Computed values

* Si(111), with one H on each top Si atom, etch step (*Si)GeBr3 + HF(g) + H2O(g) → *SiH + GeBr3F(g) + H2O(g) (HF breaking the last Ge-Si back bond, with H2O as the proton's relay), 1.15 nm² cell: HSE06-D3(BJ)//r²SCAN+rVV10 (remark: r2SCAN+rVV10 missed its lab check on barriers) E_act (adsorbed reactants → TS) 3.05 eV, transition-state energy relative to the separated reactants 2.26 eV, backward activation energy E_a,b (adsorbed products as reference) 2.20 eV
* the gas-phase dissociation Ni(O)H⁺ (rearranged) → NiH⁺ + O: ωB97M-V//ωB97X-D3(BJ) (remark: not checked against measurements) ΔE_diss(0 K) 5.09 eV
* OH-terminated amorphous Al2O3 (7.2 OH nm⁻²), O atom (bonded to H and Si, and to Al of the surface) of intact adsorbed SiMe3(OH), surface concentration Γ = 0.90 nm⁻²: PBEsol ΔSCF on r²SCAN+rVV10 geometries (remark: not checked against measurements; one small patch, and a learned potential made the glass; the surface is metastable, as it has a lower form) core-level O 1s binding-energy shift (relative to O bonded to H and Si in gaseous SiMe3(OH)) 0.84 eV
* amorphous InGaZnO_x (In/Ga/Zn molar ratio 2/1/3), Zn atom (bonded to 4 O; 3.87 Å from the defect) at interstitial H (charge -1; as H on metal; nearest metals Ga at 1.7 Å, Zn at 2.0 Å, Zn at 2.4 Å, Zn at 2.8 Å and Zn at 3.2 Å): LAK on r²SCAN geometries (remark: such values missed their lab check; a learned potential made the glass; usually not the lowest form at this charge) ⁶⁷Zn NMR quadrupolar coupling parameter C_Q -15.9 MHz
* oxygen interstitial in a-InGaZnO4, at a site where it rests at charge 0 as a peroxide ion, with O bonded to Zn at 1.97 Å, Zn at 2.02 Å, In at 2.52 Å, and O bonded to Ga at 1.92 Å, In at 2.23 Å: DD-PBE0 (remark: a learned potential made the glass; not checked against measurements, and a related check on crystals missed; a single hole may be bound too weakly; one site in one model; a lower form of another sort isn't counted) effective U parameter (correlation energy) -0.98 eV
* Si3Ge:Ga (P-4m2, [Ga] = 7.5×10²⁰ cm⁻³, 2.08% of Si sites), ordered alloy, periodic array of neutral dopants, site beside 2 Si and 2 Ge, at the undoped r2SCAN lattice, site symmetry mm2, no spin-orbit coupling: HSE06 on r²SCAN geometries (remark: not checked against measurements; another form is close in energy, and other methods may prefer it) free-hole count per dopant 1
* (100) 180° domain wall in orthorhombic Pca21 HfO2, tetragonal mode not reversed, polar layers shifted ½ cell, strain ⊥ P: -1.5% along a, 0% along b: LDA on r²SCAN+rVV10 geometries (remark: not checked against measurements) areal energy density of the domain wall 539.9 mJ/m², energy barrier for collective wall migration by one step (O remains in its cation tetrahedron) 10.0 mJ/m²
* 4H-SiC (P63mc), Cl on C's site next to Mg on Si's site, 4H polytype, charge -1, C1 symmetry, local vibrational mode: the only one, mostly of atoms other than the defect's Mg: RPBE at r²SCAN's lattice (remark: may lie within the host's longitudinal optical band) harmonic frequency 955 cm^-1
* Ru(cyclo[CCHCHCHCH])Cp adsorbed on Al-terminated RuAl(100): RPBE//rev-vdW-DF2 (remark: the same calculation in rev-vdW-DF2 missed its lab check) ΔE_f (vs. Ru(s), CH4(g), H2(g)) 12.50 eV
* the aqueous conversion of [CrF(OH)3(H2O)2]⁻ (octahedral, quartet) to [CrF(OH)3(H2O)]⁻ (square pyramidal, quartet), balanced by liquid water: LC-ωPBE-D3(BJ)/SMD//B3LYP-D4 with no outer waters (remark: not checked against measurements) ΔG° at 25 °C 14.1 kJ mol⁻¹
* gas-phase reaction Ru(EtCp)(dmpd) + C6H5OH → Ru(OC6H5)(dmpd) + EtCpH, second reactant: a molecular model of a phenolic hydroxyl; surface modeled: an oxidised carbon mask, or a resist; EtCpH: 1-ethylcyclopentadiene, dmpd: 2,4-dimethylpentadienyl: PBE0-D3(BJ)//ωB97X-D3(BJ) (remark: not checked against measurements; the saddle lies below the separated products) H(TS) − H(separated reactants) at 298 K on the singlet (S = 0) surface 141.0 kJ mol⁻¹
* InAs (F-43m, #216), mode I cleavage on (110), indium and arsenic in the top layer of each fracture surface, split between planes spaced 2.16 Å apart: r²SCAN cleavage stress σ at an opening of 1.05 Å (unrelaxed) 10.5 GPa, cleavage stress σ at an opening of 1.4 Å (unrelaxed) 7.64 GPa, cleavage stress σ at an opening of 1.9 Å (unrelaxed) 4.20 GPa, cleavage stress σ at an opening of 2.6 Å (unrelaxed) 1.52 GPa, cleavage stress σ at an opening of 3.6 Å (unrelaxed) 0.38 GPa